crystal & space group & case & functional & minimum optical phonon frequency ω$_{min}$ at the Γ point (imaginary modes negative) [cm⁻¹] \\
\hline
Cu$_2$InScO$_4$ & P2/m & - & MACE-MPA-0 (machine-learned potential) & 69.00 \\
Be$_3$Mn & Pm$\bar{3}$m & - & PET-OMat-S (machine-learned potential) & 448.5 \\
VFe$_2$Al & Fm$\bar{3}$m & - & DFT (r2SCAN) & 252.0 \\
AlBPSb & R3m & keeping the GaBPSb lattice & DFT (PBE) & 97.50 \\